Computed values

When AgNb$_{5}$Hf$_{2}$ (P4/mmm, no. 123) is calculated with isotropic Eliashberg theory in PBEsol, the superconducting temperature by isotropic Eliashberg theory is 6.9 K. We ran DFT (r2SCAN) on TiIrGe (Pnma) and found that its formation energy is -0.78 eV per atom. When PdK$_{5}$SbH$_{2}$ (P4/mmm, no. 123) is calculated with hybrid DFT (HSE06), the calculated least direct gap is 0.78 eV. We ran HSE06, on the structure from r2SCAN, of the electrons alone, at long wavelengths on AlRhNbLi (F$\bar{4}$3m, no. 216) and found that its refractive index in HSE06 is 4.759 and its birefringence in HSE06 is 0.000.